According to DFT-PBE, wurtzite cadmium monosulfide (+0.8% biaxial strain in the (0001) plane) has a unit cell dimension a of 4.234 Å, a lattice constant c of 6.789 Å, a mass density of 4.553 g/cm3, an average distance from each atom to its closest neighbor of 2.577 Å, a shortest center-to-vertex distance in the Cd coordination polyhedron of 2.577 Å and a maximum first-shell Cd–neighbour separation r_max of 2.578 Å. Experimentally, unstrained CdS (P63mc) has a density of 4.82 g/cm³ (300 K). Experimentally, unstrained CdS (greenockite (wurtzite), P63mc) has a = 4.15, c = 6.73 Å.